First-principles data

oxygen vacancy near the SiO2/Si(001) interface (5.9 Å into the amorphous SiO2 from interface 1, total charge 0, reaction: Si-Si + HCl → Si-Cl + H-Si) was studied in RPBE (remark: one path at one site in one model; may include a change elsewhere in the stack; not checked against measurements), where its EIS relative to neutral site + HCl(g) equals 1.21 eV, its relative energy of the transition state (zero: separated neutral site and HCl gas molecule) equals 3.26 eV and its FS energy referenced to the separated reactants, neutral site and gas-phase HCl equals 1.86 eV.